Computed values

| compound | space group | theory | reflectivity at 450 nm [%] | reflectivity at 550 nm [%] | reflectivity at 633 nm [%] | reflectivity at 650 nm [%] |
|---|---|---|---|---|---|---|
| CaRh4P3 | P4/mmm | r2SCAN | 45 | 55 | 52 | 53 |
| AgTeSe2 | P4/mmm | r²SCAN+rVV10 | 82 | 88 | 88 | 88 |
| YScPdCu | Amm2 | r2SCAN | 42 | 52 | 59 | 59 |
| NiAl2Si2 | Immm | r2SCAN | 56 | 53 | 52 | 52 |
| CrCuAu6 | P4/mmm | r2SCAN | 53 | 57 | 70 | 72 |
| Hf2Cu | C2/m | r2SCAN | 49 | 57 | 59 | 59 |
| BaPt2CuZn4 | R-3m | r2SCAN | 57 | 67 | 72 | 73 |
| Sc3RuPt2 | P4/mmm | r2SCAN | 39 | 43 | 61 | 63 |